Simulation summary

Compound & Symmetry & Case & Method & Remark & Result \\
\hline
tetragonal barium niobium rhodium arsenide (BaNbRhAs₂) & I4̄m2 & (100) surface, film 8.2 angstroms in thickness & DFT-PBEsol & - & density of states within about 0.2 eV of the Fermi level 0.741 states/eV per atom \\
NiAs-type aluminum arsenide & P6₃/mmc & - & SCAN & - & density of states within about 0.4 eV of the Fermi level 0.183 states/eV per atom \\
orthorhombic HgZn₄S₃Se₂ & Imm2 & (100) surface, film 7.9 angstroms in thickness & DFT-PBEsol & - & ionization potential 5.68 eV \\
rhombohedral Ba₂La₂ZnW₂O₁₂ & R3̄ & W-site Ta, 1 out of 4 & BEEF-vdW & doubtful: it includes the strain energy of another functional's geometry & substitution energy -0.13 eV \\
monoclinic yttrium iridium boride (Y₃Ir₇B₂) & C2/m & neutral Y vacancy defect (20-fold site), simulation box of 36 atoms & DFT (r2SCAN) & - & density of states within about 0.4 eV of the Fermi level 0.729 states/eV per atom \\
tetragonal Pt-Au compound PtAu & P4/nmm & neutral Au vacancy defect, supercell size: 36 atoms, chemical potential limit: Au-rich & DFT (r2SCAN) & - & formation energy 0.72 eV \\
tetragonal ordered In₀.₇₅Ga₀.₂₅As & P4̄m2 & In-site Zn (site 3 of 3), 1 out of 12 & DFT (LDA) & doubtful: it includes the strain energy of another functional's geometry & substitution energy 0.53 eV \\
HfCu2Si2 & I4/mmm & (100) surface, 5.5 Å film & r2SCAN+SOC & - & work function 4.63 eV \\
In2PSb & I-42d & - & DFT (r2SCAN) & - & elastic Debye temperature 245.9 K \\
gadolinium chromate(V) (GdCrO₄) & - & (110) slab, ~10 Å thick, outermost O replaced by S & hybrid DFT (HSE06) & doubtful & work function 5.77 eV \\
CdPSe₂S & - & Se-site Br in a sheet, 1 out of 12 & N12 & doubtful & work function 5.15 eV \\
tetragonal Cd₂HgSTe₂ & I4̄m2 & neutral antisite Cd on the Te sublattice, vs. pure elements, 30 atoms/cell & hybrid DFT (HSE06) & doubtful: it includes the strain energy of another functional's geometry & formation energy 2.57 eV \\
L12 AuCu3 & Pm-3m & In substituting for Au, 1 in 8 & WC & - & density of states within about 0.4 eV of the Fermi level 0.312 states/eV per atom \\
monoclinic mercury lead bromide (HgPb₂Br₄) & C2/m & - & SOGGA & - & mean electron effective mass 0.24 electron masses \\
hexagonal Sc-Co-Al compound Sc₂CoAl₃ & P6₃/mmc & - & DFT-PBEsol & - & lowest optical phonon at the zone centre (negative if imaginary) 100.0 cm⁻¹ \\
C54 RuAl₂ & - & Al-site Zr, 1 out of 16 & hybrid DFT (HSE06) & doubtful: it includes the strain energy of another functional's geometry & substitution energy 2.12 eV \\